DFT results

We ran r²SCAN on a single O2 molecule in an interstitial position in amorphous InGaZnO4 (charge -1, as a superoxide ion, with O bonded to no metal, and O bonded to Ga at 2.04 Å, In at 2.23 Å) (remark: a learned potential made the glass) and found that its bond length d(O-O) is 1.327 Å, its maximum harmonic wavenumber ν̃_max of the defect atoms, host held fixed is 1151 1/cm and its average Bader effective charge of the O in question is -0.38 e.